Simulation summary

[r²SCAN+rVV10] Gd2SnBr2 in No. 164: largest atomic moment = 7.08 μB, magnetisation = 0.00 T, size of the spin polarisation at Fermi level = 0.0 %, lead of parallel spins over the best other order = -17 meV per magnetic atom
[r²SCAN+U] MnPaF7 in No. 74: formation energy = -3.63 eV per atom
[r2SCAN] YCoAl2 in No. 63: density = 4.75 g/cm³, energy above competing phases = 14 meV/atom, cohesive energy = 4.50 eV/atom, states at Fermi level = 0.74 per eV per atom
[r2SCAN] GdIn in No. 123: formation energy = -0.61 eV per atom
[r²SCAN+rVV10] CsVS2 in P-1: formation energy = -1.36 eV per atom
[r2SCAN] BaSrMn3As4 in No. 38: formation energy = -0.96 eV per atom
[r²SCAN+rVV10] rubidium hexafluoroplumbate in No. 63: magnetic moment = 0.00 μB per atom
[r2SCAN] SrRh2Si2 in No. 139: bulk modulus = 92 GPa
[r²SCAN+rVV10] TlCo2AlO6 in No. 12: bulk modulus = 133 GPa
[r²SCAN+U] quadruple perovskite CaCu3Mn4O12: calculated least direct gap = 0.64 eV
[r2SCAN] CaCo2Ni3 in No. 191: magnetic moment = 0.93 μB per atom
[PBE] Ta5Fe3Os2Sb5 in No. 44: volume = 18.7 Å³ per atom